Calculated properties

When an O vacancy near the interface between monoclinic HfO₂(001) and amorphous SiO₂, HfO₂ on top (1.5 Å into the monoclinic HfO2 from interface 1, total charge 0, reaction: the O vacancy + H2 → 2 H on its cations) is calculated with HSE06 + transition-state theory with a kT/h prefactor (remark: one path at one site in one model; the H2 is bound to the site; not checked against measurements), the common logarithm of the zero-point-corrected back-reaction rate in s⁻¹ at 125 °C is -5.0 and the common logarithm of the zero-point-corrected back-reaction rate in s⁻¹ at 400 °C is 2.5. We ran HISS + transition-state theory with a kT/h prefactor on a Ga dangling bond (backed by three N) near the interface of SiO2 on the polar faces of Al0.25Ga0.75N (0.6 Å into the Al0.25Ga0.75N from interface 1, the metal face, (0001), of Al0.25Ga0.75N against SiO2, total charge +1, reaction: Ga-H + H on an anion → bare Ga + H2) (remark: one path at one site in one model; not checked against measurements) and found that its common logarithm of the zero-point-corrected back-reaction rate in s⁻¹ at 125 °C is 10.0 and its common logarithm of the zero-point-corrected back-reaction rate in s⁻¹ at 400 °C is 11.4. We ran HISS + transition-state theory with a kT/h prefactor on a Si dangling bond (three O back bonds) near the SiO₂/Si(001) interface (model 2) (2.6 Å into the amorphous SiO2 from interface 1, total charge 0, reaction: Si-H + H2O → Si-OH + H2) (remark: one path at one site in one model; the products have a lower arrangement; not checked against measurements) and found that its common logarithm of the zero-point-corrected back-reaction rate in s⁻¹ at 125 °C is -22.2 and its common logarithm of the zero-point-corrected back-reaction rate in s⁻¹ at 400 °C is -7.6. When a regular Si-O bond near the interface of HfO2/SiO2 on Si0.75Ge0.25(001) strained to Si (0.5 Å into the amorphous SiO2 from interface 1, the upper (001) face of Si0.75Ge0.25 against SiO2, total charge 0, reaction: Si-O + H2 → Si-H + H-O) is calculated with HSE06 + transition-state theory with a kT/h prefactor (remark: one path at one site in one model; may include a change elsewhere in the stack; not checked against measurements), the common logarithm of the zero-point-corrected back-reaction rate in s⁻¹ at 125 °C is 1.6 and the common logarithm of the zero-point-corrected back-reaction rate in s⁻¹ at 400 °C is 6.4. We ran r²SCAN + transition-state theory with a kT/h prefactor on oxygen vacancy (V_O) close to the interface between amorphous SiO₂ and amorphous InGaZnO₄ (model 2) (5.4 Å into the amorphous SiO2 from interface 1, total charge 0, reaction: Si-Si + H2S → Si-SH + H-Si) (remark: one path at one site in one model; an end point may not be fully relaxed; more than one step, with one saddle converged; not checked against measurements) and found that its common logarithm of the zero-point-corrected back-reaction rate in s⁻¹ at 125 °C is -7.1 and its common logarithm of the zero-point-corrected back-reaction rate in s⁻¹ at 400 °C is 1.3. When a gallium dangling bond back-bonded to three nitrogen atoms near the interface of Si₃N₄ on polar GaN faces (0.6 Å into the GaN from interface 1, the Ga face, (0001), of GaN against Si3N4, total charge 0, reaction: Ga• + H2 → Ga-H + H) is calculated with HSE06 + transition-state theory with a kT/h prefactor (remark: one path at one site in one model; a route with other bond changes is lower; the released atom ends up bonded, not free; an end point may not be fully relaxed; more than one step, with one saddle converged; not checked against measurements), the common logarithm of the zero-point-corrected back-reaction rate in s⁻¹ at 125 °C is 10.7 and the common logarithm of the zero-point-corrected back-reaction rate in s⁻¹ at 400 °C is 11.8. When oxygen vacancy (V_O) close to the interface between amorphous Al₂O₃ and amorphous InGa₃Zn₂O₈ (0.8 Å into the amorphous InGa3Zn2O8 from interface 2, total charge +2, reaction: H in the O vacancy + H on a nearby anion → the vacancy + H2) is calculated with r²SCAN + transition-state theory with a kT/h prefactor (remark: one path at one site in one model; not checked against measurements), the common logarithm of the zero-point-corrected back-reaction rate in s⁻¹ at 125 °C is -0.9 and the common logarithm of the zero-point-corrected back-reaction rate in s⁻¹ at 400 °C is 4.9. We ran HISS + transition-state theory with a kT/h prefactor on a near-interface Si dangling bond backed by three O, SiO₂ on Si₀.₇₅Ge₀.₂₅(001) strained to Si (3.6 Å into the amorphous SiO2 from interface 2, total charge 0, reaction: Si-F + H2O → Si-OH + HF) (remark: one path at one site in one model; the products have a lower arrangement; not checked against measurements) and found that its common logarithm of the zero-point-corrected back-reaction rate in s⁻¹ at 125 °C is 5.3 and its common logarithm of the zero-point-corrected back-reaction rate in s⁻¹ at 400 °C is 8.7. We ran HSE06 + transition-state theory with a kT/h prefactor on host O atom near the interface of a-HfO₂ on a-In₃GaZn₂O₈ (2.5 Å into the amorphous In3GaZn2O8 from interface 1, total charge +1, reaction: O-H → H on another O, sought towards the channel's middle) (remark: one path at one site in one model; not checked against measurements) and found that its common logarithm of the zero-point-corrected back-reaction rate in s⁻¹ at 125 °C is 3.8 and its common logarithm of the zero-point-corrected back-reaction rate in s⁻¹ at 400 °C is 7.8. When an AsGaIn≡As• centre near the interface of Al₂O₃ on As-terminated In₀.₅Ga₀.₅As(001) (1.4 Å into the In0.5Ga0.5As from interface 2, the lower As-terminated (001) face of In0.5Ga0.5As against Al2O3, total charge 0, reaction: As• + NH3 → As-NH2 + H) is calculated with HISS + transition-state theory with a kT/h prefactor (remark: one path at one site in one model; the bonds that change differ from those named; the released atom ends up bonded, not free; the products have a lower arrangement; not checked against measurements), the common logarithm of the zero-point-corrected back-reaction rate in s⁻¹ at 125 °C is 7.2 and the common logarithm of the zero-point-corrected back-reaction rate in s⁻¹ at 400 °C is 9.7. When V_O near the a-Al₂O₃/bixbyite-In₂O₃(001) interface (1.2 Å into the amorphous Al2O3 from interface 1, total charge +2, reaction: H in the O vacancy + H on a nearby anion → the vacancy + H2) is calculated with HISS + transition-state theory with a kT/h prefactor (remark: one path at one site in one model; not checked against measurements), the common logarithm of the zero-point-corrected back-reaction rate in s⁻¹ at 125 °C is 6.6 and the common logarithm of the zero-point-corrected back-reaction rate in s⁻¹ at 400 °C is 9.4. We ran HSE06 + transition-state theory with a kT/h prefactor on oxygen vacancy (V_O) close to the interface between amorphous Al₂O₃ and amorphous InGaZn₄O₇ (0.2 Å into the amorphous InGaZn4O7 from interface 2, total charge 0, reaction: the O vacancy + H2 → 2 H on its cations) (remark: one path at one site in one model; an end point may not be fully relaxed; the path dips below its end; not checked against measurements) and found that its common logarithm of the zero-point-corrected back-reaction rate in s⁻¹ at 125 °C is 4.6 and its common logarithm of the zero-point-corrected back-reaction rate in s⁻¹ at 400 °C is 8.2. When oxygen vacancy (V_O) close to the interface between amorphous Al₂O₃ and amorphous InGaZnO₄ (1.6 Å into the amorphous InGaZnO4 from interface 2, total charge +1, reaction: H in the O vacancy → the vacancy + H on a nearby anion) is calculated with HSE06 + transition-state theory with a kT/h prefactor (remark: one path at one site in one model; the products have a lower arrangement; not checked against measurements), the common logarithm of the zero-point-corrected back-reaction rate in s⁻¹ at 125 °C is 2.8 and the common logarithm of the zero-point-corrected back-reaction rate in s⁻¹ at 400 °C is 7.1. We ran RPBE + transition-state theory with a kT/h prefactor on oxygen vacancy (V_O) close to the interface between amorphous HfO₂ and amorphous In₂O₃ (1.6 Å into the amorphous In2O3 from interface 2, total charge 0, reaction: the O vacancy + H2 → 2 H on its cations) (remark: one path at one site in one model; may include a change elsewhere in the stack; not checked against measurements) and found that its common logarithm of the zero-point-corrected back-reaction rate in s⁻¹ at 125 °C is 6.8 and its common logarithm of the zero-point-corrected back-reaction rate in s⁻¹ at 400 °C is 9.5. We ran HISS + transition-state theory with a kT/h prefactor on an N dangling bond (backed by three Ga) near the interface of Si3N4 on the polar faces of Al0.25Ga0.75N (0.9 Å into the Al0.25Ga0.75N from interface 2, the N face, (000-1), of Al0.25Ga0.75N against Si3N4, total charge 0, reaction: N• + H2 → N-H + H) (remark: one path at one site in one model; the released atom ends up bonded, not free; not checked against measurements) and found that its common logarithm of the zero-point-corrected back-reaction rate in s⁻¹ at 125 °C is -0.4 and its common logarithm of the zero-point-corrected back-reaction rate in s⁻¹ at 400 °C is 5.3. When a Ge dangling bond (backed by three Ge) near the interface of GeO2 on Ge(001) (0.9 Å into the Ge from interface 1, total charge 0, reaction: Ge-H + H2O → Ge-OH + H2) is calculated with HISS + transition-state theory with a kT/h prefactor (remark: one path at one site in one model; the products have a lower arrangement; not checked against measurements), the common logarithm of the zero-point-corrected back-reaction rate in s⁻¹ at 125 °C is 2.6 and the common logarithm of the zero-point-corrected back-reaction rate in s⁻¹ at 400 °C is 7.1. When vacant O site near the boundary between Al₂SiO₅ and GaN(0001) (0.8 Å into the amorphous Al2SiO5 from interface 1, the Ga face, (0001), of GaN against Al2SiO5, total charge +1, reaction: H in the O vacancy → the vacancy + H on a nearby anion) is calculated with HSE06 + transition-state theory with a kT/h prefactor (remark: one path at one site in one model; the products have a lower arrangement; not checked against measurements), the common logarithm of the zero-point-corrected back-reaction rate in s⁻¹ at 125 °C is -0.5 and the common logarithm of the zero-point-corrected back-reaction rate in s⁻¹ at 400 °C is 5.2. We ran r²SCAN + transition-state theory with a kT/h prefactor on host O atom near the interface of a-HfO₂ on a-InGa₃Zn₂O₈ (5.5 Å into the amorphous HfO2 from interface 2, total charge +1, reaction: O-H → H on another O, sought towards the channel's middle) (remark: one path at one site in one model; not checked against measurements) and found that its common logarithm of the zero-point-corrected back-reaction rate in s⁻¹ at 125 °C is 4.7 and its common logarithm of the zero-point-corrected back-reaction rate in s⁻¹ at 400 °C is 8.3. We ran HISS + transition-state theory with a kT/h prefactor on a C dangling bond on a top-layer C_Si antisite back-bonded to three C atoms near the polar-face SiO₂/4H-SiC interface (model 4) (0.9 Å into the 4H-SiC from interface 1, the Si face, (0001), of 4H-SiC against SiO2, total charge +1, reaction: C-H + H in a bond of the channel → bare C + H2) (remark: one path at one site in one model; the bonds that change differ from those named; the same calculation in HSE06 missed its lab check) and found that its common logarithm of the zero-point-corrected back-reaction rate in s⁻¹ at 125 °C is 2.4 and its common logarithm of the zero-point-corrected back-reaction rate in s⁻¹ at 400 °C is 6.9. We ran HSE06 + transition-state theory with a kT/h prefactor on a Si dangling bond (backed by three Si) near the interface of HfO2 on Si(001) (0.6 Å into the Si from interface 1, the upper (001) face of Si against HfO2, total charge 0, reaction: Si-H → bare Si + H in a nearby bond) (remark: one path at one site in one model; the products have a lower arrangement; this method missed its lab check) and found that its common logarithm of the zero-point-corrected back-reaction rate in s⁻¹ at 125 °C is 6.3 and its common logarithm of the zero-point-corrected back-reaction rate in s⁻¹ at 400 °C is 9.3. We ran r²SCAN + transition-state theory with a kT/h prefactor on an N dangling bond (backed by three Ga) near the interface of Al2O3 on GaN(0001) (1.0 Å into the GaN from interface 2, the N face, (000-1), of GaN against Al2O3, total charge 0, reaction: N• + H2 → N-H + H) (remark: one path at one site in one model; not checked against measurements) and found that its common logarithm of the zero-point-corrected back-reaction rate in s⁻¹ at 125 °C is 7.0 and its common logarithm of the zero-point-corrected back-reaction rate in s⁻¹ at 400 °C is 9.6. We ran HSE06 + transition-state theory with a kT/h prefactor on oxygen vacancy (V_O) close to the interface between amorphous HfO₂ and amorphous Al₂O₃ (5.5 Å into the amorphous HfO2 from interface 1, total charge +2, reaction: H in the O vacancy + H on a nearby anion → the vacancy + H2) (remark: one path at one site in one model; not checked against measurements) and found that its common logarithm of the zero-point-corrected back-reaction rate in s⁻¹ at 125 °C is 10.2 and its common logarithm of the zero-point-corrected back-reaction rate in s⁻¹ at 400 °C is 11.6. When an O vacancy near the interface of amorphous HfO2 on amorphous InGaZnO4 (1.5 Å into the amorphous HfO2 from interface 2, total charge 0, reaction: the O vacancy + H2 → 2 H on its cations) is calculated with RPBE + transition-state theory with a kT/h prefactor (remark: one path at one site in one model; not checked against measurements), the common logarithm of the zero-point-corrected back-reaction rate in s⁻¹ at 125 °C is 2.4 and the common logarithm of the zero-point-corrected back-reaction rate in s⁻¹ at 400 °C is 6.9. We ran HSE06 + transition-state theory with a kT/h prefactor on a regular O atom near the interface of amorphous HfO2 on amorphous InGaZn4O7 (5.4 Å into the amorphous HfO2 from interface 1, total charge +1, reaction: O-H → H on another O, sought towards the channel's middle) (remark: one path at one site in one model; not checked against measurements) and found that its common logarithm of the zero-point-corrected back-reaction rate in s⁻¹ at 125 °C is 4.9 and its common logarithm of the zero-point-corrected back-reaction rate in s⁻¹ at 400 °C is 8.4.